Task: estimate the r2SCAN meta-GGA result for ScRhAl in I4mm.
Answer: ΔHf -0.86 eV per atom

Q: What does r2SCAN meta-GGA give for Hf10Ga3Sb3 (001) in Fmm2?
A: The specific surface energy is 1.55 J/m².